DFT results

Within EAM (force field), the D023 zirconium trialuminide (100) surface (space group I4/mmm, #139) (thickness t = 10.0 Å) is found to have a surface formation energy of 1.03 J m⁻². Within DFT (PBEsol), the monoclinic FeS4Ti2 (001) surface (space group C2/m, #12) (thickness t = 15.2 Å) (remark: doubtful) is found to have a surface formation energy of 1.70 J m⁻². The (001) surface of alpha-PbO2-type GeO2 (space group Pbcn) (9.6 Å film) was studied in DFT (PBEsol) (remark: doubtful), where its surface formation energy equals 1.40 J m⁻². Within PET-OMAD-S (machine-learned potential), the orthorhombic PdSn4 (001) surface (space group Ccce, #68) (thickness t = 12.8 Å) is found to have a surface formation energy of 0.76 J m⁻². Within PET-OMAD-S (machine-learned potential), the CsCl-type HfRu (110) surface (thickness t = 11.5 Å) is found to have a surface formation energy of 2.34 J m⁻². The (001) surface of AuTeI (space group P21/c) (7.1 Å film) was studied in r2SCAN meta-GGA, where its surface formation energy equals 0.15 J m⁻². the hexagonal AlHf (11-20) surface (space group P-6m2, #187) (thickness t = 10.7 Å) was studied in DFT (PBE), where its surface formation energy equals 1.38 J m⁻². Within DFT (PBEsol), the monoclinic GaInS3 (001) surface (space group C2/m, #12) (thickness t = 14.0 Å) is found to have a surface formation energy of 0.70 J m⁻². Within DFT (PBE), the orthorhombic CrSi6Ta2 (001) surface (space group C222, #21) (thickness t = 19.4 Å) (remark: doubtful: it includes the strain energy of another functional's geometry) is found to have a surface formation energy of 2.21 J m⁻². Within DFT-LDA, the (001) surface of W2Mo (space group Fmmm) (13.4 Å film) is found to have a surface formation energy of 3.75 J m⁻². Within DFT (PBE), the hexagonal Ni2SSe (11-20) surface (space group P-6m2, #187) (thickness t = 7.1 Å) is found to have a surface formation energy of 0.16 J m⁻². Within DFT (PBEsol), the hexagonal tungsten mononitride (10-10) surface (space group P63mc, #186) (thickness t = 7.5 Å) is found to have a surface formation energy of 1.61 J m⁻². Within PET-MAD-S 1.6 (machine-learned potential), the (110) surface of InN (space group F-43m) (10.6 Å film) is found to have a surface formation energy of 1.50 J m⁻². Within PET-OMat-S (machine-learned potential), the trigonal CaGaGeH (11-20) surface (space group P3m1, #156) (thickness t = 4.2 Å) is found to have a surface formation energy of 0.72 J m⁻². Within vdW-DF-C09, the tetragonal BrI2Rb3 (110) surface (space group P4/mmm, #123) (thickness t = 6.0 Å) (remark: doubtful: it includes the strain energy of another functional's geometry) is found to have a surface formation energy of 0.30 J m⁻². the rhombohedral CdS3Te2Zn4 (11-20) surface (space group R3m, #160) (thickness t = 8.3 Å) was studied in PET-MAD-S 1.6 (machine-learned potential), where its surface formation energy equals 0.29 J m⁻². the orthorhombic CoFePt2 (110) surface (space group Pmmm, #47) (thickness t = 4.3 Å) was studied in MACE-MPA-0 (machine-learned potential), where its surface formation energy equals 1.70 J m⁻². The (010) surface of MgYRu (space group Cmcm) (4.5 Å film) was studied in PET-OMAD-S (machine-learned potential), where its surface formation energy equals 1.19 J m⁻². Within DFT (PBEsol), the trigonal In3Ni2 (10-10) surface (space group P-3m1, #164) (thickness t = 7.5 Å) is found to have a surface formation energy of 1.45 J m⁻². Within SevenNet-0 (machine-learned potential), the (11-20) surface of NaLuS2 (space group R-3m) (3.9 Å film) is found to have a surface formation energy of 0.64 J m⁻². Within r2SCAN meta-GGA, the (010) surface of Hf3CoPd2Ge3 (space group Amm2) (11.8 Å film) is found to have a surface formation energy of 2.10 J m⁻². The (110) surface of zinc-blende InSb (space group F-43m) (9.2 Å film) was studied in DFT (PBEsol), where its surface formation energy equals 0.43 J m⁻². Within PET-OMat-S (machine-learned potential), the tetragonal Au3Ti (100) surface (space group I4/mmm, #139) (thickness t = 8.5 Å) is found to have a surface formation energy of 1.22 J m⁻². the monoclinic Ge3PbSi2Sn6 (100) surface (space group C2, #5) (thickness t = 6.6 Å) was studied in RPBE (remark: doubtful: it includes the strain energy of another functional's geometry), where its surface formation energy equals 0.58 J m⁻². Within DFT (PBEsol), the (100) surface of GeSiO4 (space group C2/m) (13.1 Å film) is found to have a surface formation energy of 1.89 J m⁻². the orthorhombic SSeSn2 (100) surface (space group Pmn21, #31) (thickness t = 6.2 Å) was studied in DFT (PBEsol) (remark: doubtful: it includes the strain energy of another functional's geometry), where its surface formation energy equals 0.46 J m⁻². the trigonal nickel disilicide (0001) surface (space group P-3m1, #164) (thickness t = 5.3 Å) was studied in DFT (PBEsol), where its surface formation energy equals 1.87 J m⁻². the cubic Ag3Ti (111) surface (space group Pm-3m, #221) (thickness t = 9.4 Å) was studied in LDA (VWN) (remark: doubtful: it includes the strain energy of another functional's geometry), where its surface formation energy equals 1.21 J m⁻². Experimentally, TiO2 (rutile, P42/mnm) has a mean surface energy of 2.2 J/m² (surface enthalpy). Within DFT (PBE), the (001) surface of baddeleyite-type TiO2 (space group P21/c) (10.0 Å film) (remark: doubtful: the cells may differ in a second way, such as a distortion that only some of them made, so their differences needn't come from the stated change) is found to have a surface formation energy of 0.52 J m⁻². Within PET-OMAD-S (machine-learned potential), the rhombohedral C2TiZr (11-20) surface (space group R-3m, #166) (thickness t = 8.0 Å) is found to have a surface formation energy of 3.51 J m⁻². Within PET-OMAD-S (machine-learned potential), the CuAu-type BiNa (110) surface (thickness t = 9.6 Å) is found to have a surface formation energy of 0.28 J m⁻². Within DFT (PBE), the tetragonal BGeLiO4 (100) surface (space group I-4, #82) (thickness t = 6.8 Å) is found to have a surface formation energy of 1.40 J m⁻².